Simulation summary

crystal  symmetry  functional  result
TbBS3  P6_3/m, #176  r2SCAN  crystal density 3.88 g/cm3; decomposition energy ΔEd (compound minus competing phases) 127 meV/atom
NiHfTa2O8  Cmm2, #35  PBE  crystal density 8.45 g/cm3; decomposition energy ΔEd (compound minus competing phases) 50 meV/atom; cohesive energy 6.98 eV atom⁻¹
NaDyS2  R-3m, #166  rev-vdW-DF2  crystal density 4.64 g/cm3; decomposition energy ΔEd (compound minus competing phases) -118 meV/atom
KOs2O6  P4/mmm, #123  PBE  crystal density 7.56 g/cm3; decomposition energy ΔEd (compound minus competing phases) 91 meV/atom; cohesive energy 5.18 eV atom⁻¹; DOS at EF 0.47 per eV per atom